Simulation summary

The (100) surface plane of Au$_3$Ag$_5$ (space group No. 119) (8.1-Å-thick slab) was studied in SevenNet-0 (machine-learned potential), where its E$_{surf}$ equals 0.86 J/m2.
The (100) surface plane of PdAu (space group No. 51) (11.7-Å-thick slab) was studied in hybrid DFT (HSE06) (remark: doubtful: it includes the strain energy of another functional's geometry), where its E$_{surf}$ equals 1.06 J/m2.
Within DFT (r2SCAN), the (110) surface of HfTi2C2N (space group I4mm) (6.6 Å film) is found to have an E$_{surf}$ of 1.55 J/m2.
Within DFT (r2SCAN), the (110) surface plane of SrSn$_2$Te$_3$ (space group No. 26) (12.1-Å-thick slab) is found to have an E$_{surf}$ of 0.30 J/m2.